Simulation summary

compound; space group; system; theory; remark; ⁵⁵Mn isotropic hyperfine coupling constant [MHz]; uniaxial hyperfine parameter b of manganese-55 (defined by A∥ = a + 2b) [MHz]
rutile germanium(IV) oxide; P42/mnm; germanium-site manganese, charge 0, spin 3/2, about D2h symmetry, nucleus: Mn with 6 O at 1.88 to 1.91 Å, part of the defect and with the most spin; DD-PBE0 on HSE06 geometries; "transition-metal guests' couplings missed their lab check; the orbital term is left out, and may be large"; -125; 5.38
wurtzite gallium mononitride; -; gallium-site manganese next to gallium-site zinc, charge -1, spin 2, about Cs symmetry, nucleus: Mn with 4 N at 1.89 to 2.01 Å, part of the defect and with the most spin; PBEsol on HSE06 geometries; "transition-metal guests' couplings missed their lab check; the orbital term is left out, and may be large"; -86.1; -18.1